Simulation summary

1. amorphous Ga2O3, O atom (bonded to 3 Ga; 2.66 Å from the defect) at an O vacancy (charge 0; the missing O was bonded to 3 Ga; nearest metals Ga at 1.3 Å, Ga at 1.7 Å, Ga at 2.4 Å, Ga at 3.3 Å and Ga at 3.7 Å): r2SCAN (remark: not checked against measurements; a learned potential made the glass; with the core hole its sign may differ) ΔEB(O 1s, initial state) with respect to the pristine-film O average 0.35 eV, O 1s binding energy shift in the initial-state approximation, relative to the same atom without the defect 0.09 eV
2. amorphous InGaZnO4 of low density (4.75 g/cm³), Ga atom (neighbours O at 1.81, 1.84 and 1.84 Å; H at 1.65 Å; nearest metal In at 2.97 Å; 1.65 Å from the defect) at an O vacancy holding one H (charge +1; as H on metal; the missing O was bonded to 1 Ga and 3 Zn; nearest metals Ga at 1.7 Å, Zn at 2.0 Å, Zn at 2.3 Å, Zn at 2.6 Å and Ga at 3.8 Å): r2SCAN ΔSCF (remark: not checked against measurements; a learned potential made the glass; without the cell's charged background, about 0.2 eV higher per unit of positive charge) Ga 2p core-level shift (CLS) from the mean Ga binding energy in the pristine film 0.39 eV
3. amorphous Ga-Zn oxide (Ga:Zn = 1:1), Zn atom (neighbours O at 1.91, 1.96 and 1.97 Å; nearest metal Zn at 2.85 Å; 2.38 Å from the defect) at an O vacancy holding one H (charge 0; as H on metal; the missing O was bonded to 1 Ga and 3 Zn; nearest metals Ga at 1.9 Å, Zn at 2.4 Å, Zn at 2.6 Å, Ga at 2.8 Å and Zn at 2.9 Å): LAK on r2SCAN geometries (remark: a learned potential made the glass; this form is never the stable one in HSE06) site-projected s spin magnetisation (PAW sphere) 0.031 electrons, p-orbital spin population in the atom's PAW sphere 0.038 electrons, nd↑ − nd↓ in the atom's PAW sphere 0.009 electrons
4. C on the Si site at the (111) twin boundary in MnP-type NiSi, 1 solute atom per 1.14 nm²: PBEsol (remark: not checked against measurements; the cut leaves faces that lie above the crystal's plain ones) change in ideal work of separation per segregant atom, Rice-Wang thermodynamic model, segregant at its most favourable site on either fracture surface (negative if embrittling) -0.55 eV
5. the reaction CH3C(CH2)C(CH2)CH2* → CH2C(CH2)C(CH2)CH2* + H* on Al-terminated RuAl(100): harmonic transition-state theory on rev-vdW-DF2 (remark: this method missed its lab check on barriers; the barrier may be too low, as DFT didn't follow the whole path) log10 of the forward rate constant in s⁻¹ at 200 °C 3.5, log10 of the forward rate constant in s⁻¹ at 300 °C 5.1, log10 of the forward rate constant in s⁻¹ at 400 °C 6.3, log10 of the reverse reaction rate per site in s⁻¹ at unit coverages and 300 °C 2.8
6. rhombohedral molybdenum disulfide, Sb_S center, site 3a, first coordination shell 3 × Mo, average site–Mo distance 2.40 Å: DD-RSH-CAM (remark: this method missed its lab check) maximum stable charge state, q_max 0.00 e, lowest stable charge state q -1 e
7. clean GaN(10-10), etch step *Ga + *NH2 + HCl(g) → *Ga-Cl + NH3(g) (HCl turning NH2 into NH3; once the site has reacted with 2 HCl), A_cell = 0.99 nm²: r2SCAN+rVV10 interatomic distance between the newly bonded Ga and Cl atoms in the product 2.28 Å
8. Si (silicon), Ge_Si-V_Si, charge +1, spin 1/2, about Cs symmetry, nucleus: Ge with 3 Si at 2.40 to 2.44 Å, part of the defect, 3.78 Å from the atom with the most spin: HSE06 (remark: sensitive to the k-mesh; the isotropic part lacks core polarization) smallest-magnitude principal value of the ⁷³Ge hyperfine tensor -25.3 MHz, intermediate-magnitude principal value of the ⁷³Ge hyperfine tensor -26.1 MHz, principal component of A(⁷³Ge) with the largest absolute value -33.2 MHz
9. the gas-phase dissociative electron attachment e⁻ + InH2Cl → InHCl + H⁻: B2GP-PLYP-D3(BJ)//ωB97X-D3(BJ) (remark: not checked against measurements) Eth (thermochemical, 0 K) 2.31 eV
10. aqueous complexation reaction [In(H₂O)₆]³⁺ + SO₃²⁻ = [In(SO₃)(H₂O)₅]⁺ + H₂O, ligand, in any protonation state: sulfite: LC-ωPBE-D3(BJ)/SMD//B3LYP-D4 with no outer waters (remark: the same calculation in ωB97M-V/SMD missed its lab check; the method's mean absolute error on like measurements is 8.8 log units) log10 K_assoc at T = 25 °C 23.2
11. Al3Os2 in #139, chlorine on the aluminum site, Wyckoff position 4e (Al): r2SCAN + defect scattering theory (remark: not checked against measurements; spin-orbit coupling would change it) average residual resistivity per at.% over crystal directions, dilute limit 35.6 μΩ cm per at.%, specific residual resistivity along the a axis (dilute limit) 14.4 μΩ cm per at.%, residual resistivity increase per at.% of defects along [001], dilute limit 77.9 μΩ cm per at.%
12. monoclinic HfO2 in P21/c, Si on Hf's site, charge -2, no free-carrier scattering, 1e20 defects/cm³, averaged over directions: r2SCAN + T-matrix and Boltzmann transport (remark: this method missed its lab check on dopants that give free carriers; the host's anharmonic force constants fit less well than usual) phonon thermal conductivity at room temperature with the defect's mass mismatch but unchanged force constants 12.2 W m⁻¹ K⁻¹
13. the reactant complex of the gas-phase protolysis TiF4 + CH3OH → Ti(CH3O)F3 + HF, singlet: ωB97X-D3(BJ) d(H–F) for the bond formed by the reaction 2.50 Å, MBO(H–F) for the bond formed during the reaction 0.00
14. a-SiO₂ with an OH site density of 4.1 sites/nm², reaction [CHO2]* + MoO2Cl2 → Cl* + [CHO2]MoO2Cl at a full inhibitor layer of HCOOH (bound by HCOOH + OH* → CHO2* + H2O; 4.1 per nm²), less one molecule per cell,, in-plane cell area 1.45 nm²: rev-vdW-DF2//r2SCAN+rVV10 (remark: not checked against measurements; one patch of a glass that a learned potential made; the slab has a lower form) apparent activation energy relative to the separated reactants 0.81 eV, surface reaction barrier starting from the adsorbed state 1.66 eV, ΔE, separated reactants → adsorbed products 0.00 eV, E(separated products) − E(separated reactants) 0.39 eV
15. amorphous In-Ga-O with In:Ga = 3:1, In atom (bonded to 5 O; 3.72 Å from the defect) at an O vacancy holding two H (charge +2; as one H on metal and a hydroxyl; the missing O was bonded to 3 In; nearest metals In at 1.8 Å, In at 2.2 Å, In at 2.3 Å, In at 3.7 Å and In at 3.7 Å): r2SCAN (remark: not checked against measurements; a learned potential made the glass; without the cell's charged background, about 0.2 eV higher per unit of positive charge; with the core hole its sign may differ) ΔEB(In 1s, initial state) with respect to the pristine-film In average 0.15 eV, In 1s binding energy shift in the initial-state approximation, relative to the same atom without the defect 0.11 eV
16. isolated neutral Hf–Pb diatomic system, lowest electronic state found, unrestricted calculation: scalar-relativistic ωB97M-V (remark: unlike r2SCAN's) 2M_S at R = 1.2 Å 2, 2M_S at R = 1.5 Å 0.00
17. the fcc Rh(111) / 3.6 H atoms per nm² / fcc Rh(111) junction, listed from the bottom up, close-packed rows parallel, the two leads aligned: RPBE (remark: the same calculation in r2SCAN missed its lab check; an idealized interface) W_sep (weakest cleavage plane) 3.22 J/m2
18. gas-phase reaction Cr(CO)5(thf) → Cr(CO)4(thf) + CO, thf: tetrahydrofuran: PBE0-D3(BJ) Cr-L bond length in the reactant (L = leaving ligand, bound through C) 1.890 Å, sum of Wiberg-Mayer bond orders to the leaving ligand 0.79, relaxed force constant of the breaking bond 226 N/m, sum of Bader atomic charges over the leaving ligand in the reactant -0.23 e, ΔE_elec for dissociation into unrelaxed fragments 184 kJ/mol
19. a-In-Ga-Zn-O (In:Ga:Zn = 2:3:1) containing an O_i defect, at a site where it rests at charge 0 as a peroxide ion, with O bonded to Ga at 2.11 Å, In at 2.20 Å, In at 2.54 Å, and O bonded to Ga at 2.16 Å, In at 2.17 Å, In at 2.48 Å: HSE06 (relaxed in HSE06) (remark: a learned potential made the glass; not checked against measurements, and a related check on crystals missed; the RPA puts such levels lower in energy; one site in one model; includes a lasting rearrangement of the glass) (0/2−) thermodynamic transition level below the conduction band edge 1.27 eV
20. HCO(ad) → CH(ad) + O(ad) on β-Mo₂N(001) (Mo/N-terminated): RPBE//rev-vdW-DF2 (remark: not checked against measurements) reaction energy for separately adsorbed reactants and products -0.96 eV
21. the gas-phase dissociation Ru(OH)2⁺ → Ru(OH) + OH⁺: ωB97M-V//ωB97X-D3(BJ) (remark: not checked against measurements; a ground state's spin is unsure) energy change on dissociation at 0 K 8.17 eV
22. amorphous In-Ga-Zn-O (In:Ga:Zn = 10:1:1), O atom (bonded to 4 In at 2.11 to 2.39 Å), undefected host, quenched structure no. 1: r2SCAN with semicore states (remark: such values missed their lab check; a learned potential made the glass) C_Q (e²qQ/h) of ¹⁷O 3.28 MHz
23. F atom adsorbed on the N/Ti-terminated (100) surface of TiN: detailed balance with unit sticking on RPBE//rev-vdW-DF2 (remark: the same calculation in rev-vdW-DF2 missed its lab check on binding energies) log10(k_des/s⁻¹) at 200 °C -39.7, log10(k_des/s⁻¹) at 300 °C -30.2, log10(k_des/s⁻¹) at 400 °C -23.6
24. HfSiO₄ (hafnium silicate) in I4₁/amd, #141, Cᵢ center, in the energetically most favorable arrangement on its migration route: HSE06 (remark: a rival form or path lies close; not checked against measurements) relaxation volume for q = -2, EF at the VBM 10.9 Å³, trace of the relaxation volume tensor for q = -2, EF at the CBM 3.0 Å³
25. gas-phase dissociation GeF4(PH3)⁺ (in loosely held pieces) → GeF3(PH3)⁺ + F: ωB97M-V//ωB97X-D3(BJ) (remark: not checked against measurements) energy change on dissociation at 0 K 2.57 eV
26. amorphous In-Ga-Zn-O (In:Ga:Zn = 4:2:3), O atom (neighbours Zn at 1.95 Å (which has 4 O), Ga at 1.99 Å (5 O), In at 2.10 Å (5 O)), quenched, defect-free, sample ID 2, 1 eV broadening applied, energy calibrant: measured ZnO peak: r2SCAN with half a core hole (remark: not checked against measurements; a learned potential made the glass) O K-edge absorption intensity at the top of peak 1 of 4 (as a cross section) 1.15 Mb, absolute height of the 2nd of 4 peaks in the oxygen K-edge absorption spectrum 0.85 Mb, O K-edge XANES intensity at the top of peak 3 of 4 (as a cross section) 0.49 Mb, O K-edge NEXAFS peak height (absolute cross section, 4th of 4 peaks) 0.43 Mb
27. isolated neutral He–Zn diatomic system, lowest-energy state found, ratio of the interatomic potential to the unscreened nuclear repulsion: scalar-relativistic r2SCAN (remark: not checked against measurements) interatomic screening function at 0.6 Å separation 0.0553, interatomic screening function at 0.7 Å separation 0.0395, interatomic screening function at 0.8 Å separation 0.0281, interatomic screening function at 0.9 Å separation 0.0199, interatomic screening function at 1 Å separation 0.0143, interatomic screening function at 1.1 Å separation 0.0105
28. m-Hf₀.₅Zr₀.₅O₂ (001) slab in vacuum (P21/c, 6 cation layers), alternate-plane Hf/Zr ordering, ε_biaxial = -1.5%, bare surfaces: r2SCAN+rVV10 (remark: not checked against measurements) ⟨dM–O⟩ for μ_2-O at the higher-E_vac surface 2.02 Å, mean atoms-in-molecules (AIM) charge per O atom bonded to 2 cations at the face whose vacuum level lies higher -1.27 e, ⟨dM–O⟩ for μ_3-O at the higher-E_vac surface 2.06 Å, mean atoms-in-molecules (AIM) charge per O atom bonded to 3 cations at the face whose vacuum level lies higher -1.28 e, ⟨dM–O⟩ for μ_4-O at the higher-E_vac surface 2.23 Å, mean atoms-in-molecules (AIM) charge per O atom bonded to 4 cations at the face whose vacuum level lies higher -1.36 e
29. N on O's site in amorphous In-Ga-Zn oxide (In:Ga:Zn = 2:1:2), at an O site originally bonded to Zn at 1.93 Å, Zn at 1.93 Å, In at 2.16 Å, In at 2.22 Å, Fermi level at the conduction band minimum, against ½N2 and ½O2: HISS (remark: a learned potential made the glass; not checked against measurements, and a related check on crystals missed; a single hole may be bound too weakly; one site in one model) E_form, charge state 0 5.17 eV
30. a free-standing (0001) film of 6 cation layers cut from wurtzite (P63mc) ZnO, bare, faces named by its polarization as cut: HSE06 on r2SCAN+rVV10 geometries (remark: not checked against measurements; the film left that phase as it relaxed, and what it became depends on the search) surface excess energy per unit area relative to the parent crystal, averaged over both sides 1.667 J/m2, energy above the bulk wurtzite phase (P63mc) 313.4 meV per cation, vacuum level offset ΔE_vac (positive polar face minus negative polar face) 0.00 eV
31. gaseous TaCl4(OCH2CF3), name: tetrachloro(2,2,2-trifluoroethoxo)tantalum: binary-encounter-Bethe (BEB) theory on Hartree-Fock orbitals with an ωB97M-V threshold (remark: not checked against measurements; Hartree-Fock's electronic state may differ from DFT's) Maxwellian electron-impact ionization rate coefficient at Te = 2 eV 2e-16 m³/s, Maxwellian electron-impact ionization rate coefficient at Te = 3 eV 2.3e-15 m³/s, Maxwellian electron-impact ionization rate coefficient at Te = 5 eV 1.9e-14 m³/s, Maxwellian electron-impact ionization rate coefficient at Te = 10 eV 1.2e-13 m³/s
32. Al₂O₃ (amorphous, 7.2 surface OH per nm²), surface O atom (bonded to H and Al, and to Si of the adsorbate; donating an H bond to Cl; 0.4 Å below the adsorbate-free surface's top heavy atom) beside reacted Si(nPr)Cl3 (split into C3H7Cl2Si (on O) and Cl (with no bond to the surface)), at a coverage of 0.90/nm²: r2SCAN ΔSCF on r2SCAN+rVV10 geometries (remark: its lab check passed, but had no case like this; one small patch, and a learned potential made the glass; the surface is metastable, as it has a lower form; other products may be lower) O 1s binding energy (referenced to the vacuum level of the adsorbate-free surface, calibrated to one measured line) 538.10 eV, O 1s BE shift from the substrate signal 2.07 eV, O 1s initial-state shift vs. the substrate line 1.84 eV, final-state relaxation term in BE(O 1s) − BE(substrate O 1s) 0.23 eV